When one Cr atom on free-standing monolayer 1H-MoS2 with Re in place of one Mo is calculated with rev-vdW-DF2 on r²SCAN+rVV10 geometries (remark: the same calculation in r2SCAN+rVV10 missed its lab check; the top is a crossing of two electronic states), the saddle-point energy for passing through, measured from the free-atom limit is -0.44 eV and the energy of the penetration transition state referenced to the adatom on the pristine sheet is 0.95 eV.
When Ge on Si's site next to a vacancy of Si in NiSi2 [Fm-3m] (in the lowest form on its migration path) is calculated with RPBE (remark: not checked against measurements), the defect relaxation volume is -6.6 Å3.